Calculated properties

## tetragonal NiFeN (P4/mmm)
DFT (r2SCAN) results
iron site moment: 2.65 Bohr magnetons
nitrogen site moment: 0.09 Bohr magnetons

## tetragonal Ti4FeRh3 (P4/mmm)
DFT (r2SCAN) results
iron site moment: 1.67 Bohr magnetons

## cubic Ba2CoNpO6 (Fm-3m)
r2SCAN+U results
cobalt site moment: 2.57 Bohr magnetons
neptunium site moment: 1.15 Bohr magnetons

## triclinic AgPdCl2F4 (P-1)
DFT (r2SCAN) results
silver site moment: 0.39 Bohr magnetons
palladium site moment: 0.04 Bohr magnetons
chlorine site moment: 0.16 Bohr magnetons

## trigonal RbCaVBr6 (P312)
r2SCAN+U+rVV10 results
vanadium site moment: 1.86 Bohr magnetons

## monoclinic EuAu2(SO4)4 (C2/m)
DFT (r2SCAN) results
europium site moment: 6.34 Bohr magnetons

## rhombohedral Li2CoMnCl6 (R3)
r2SCAN+U results
cobalt site moment: -2.67 Bohr magnetons
manganese site moment: 4.47 Bohr magnetons

## trigonal CsEu(SO4)2 (P-3)
DFT (r2SCAN) results
europium site moment: 5.98 Bohr magnetons

## Li2PuBr6 (P-31m)
r2SCAN+rVV10 results
plutonium site moment: 4.02 Bohr magnetons
bromine site moment: -0.04 Bohr magnetons

## monoclinic MnNi3Cu (C2)
DFT (r2SCAN) results
manganese site moment: 3.61 Bohr magnetons

## cubic Ba2GdPaO6 (Fm-3m)
DFT (r2SCAN) results
gadolinium site moment: 6.83 Bohr magnetons

## trigonal Sr3Ni2Zn2P4 (P-3m1)
DFT (r2SCAN) results
nickel site moment: 0.13 Bohr magnetons

## MnGe2O6 (P42/mnm)
r2SCAN+U results
manganese site moment: 2.60 Bohr magnetons

## cubic NbNi3Se4 (P-43m)
DFT (r2SCAN) results
nickel site moment: 0.80 Bohr magnetons
selenium site moment: 0.10 Bohr magnetons

## Ag5Cu3F12 (P-62m)
r2SCAN+U results
copper site moment: 0.80 Bohr magnetons

## tetragonal ScTi2W (P4/mmm)
DFT (r2SCAN) results
scandium site moment: 0.48 Bohr magnetons
titanium site moment: 0.36 Bohr magnetons
tungsten site moment: -0.18 Bohr magnetons

## monoclinic Ce4N2Te2Se (C2/m)
r2SCAN+rVV10 results
nitrogen site moment: -0.05 Bohr magnetons

## garnet-type Mn3Cr2Ge3O12
r2SCAN+U results
manganese site moment: 4.41 Bohr magnetons
chromium site moment: 2.46 Bohr magnetons
oxygen site moment: 0.04 Bohr magnetons

## monoclinic Na2UNp2Se6 (C2/m)
r2SCAN+rVV10 results
uranium site moment: 2.16 Bohr magnetons
neptunium site moment: 3.65 Bohr magnetons

## monoclinic Li2Tl2US4 (C2/m)
DFT (r2SCAN) results
uranium site moment: 1.91 Bohr magnetons

## monoclinic Co5Ga (C2/m)
DFT (r2SCAN) results
gallium site moment: -0.05 Bohr magnetons

## orthorhombic MnCo4Zn2 (Cmmm)
DFT (r2SCAN) results
manganese site moment: 3.41 Bohr magnetons
zinc site moment: -0.04 Bohr magnetons

## monoclinic LaAm5N6 (C2/m)
DFT (r2SCAN) results
lanthanum site moment: 0.09 Bohr magnetons

## monoclinic KCeCuCl6 (C2/c)
r2SCAN+rVV10 results
cerium site moment: 0.70 Bohr magnetons
copper site moment: -0.46 Bohr magnetons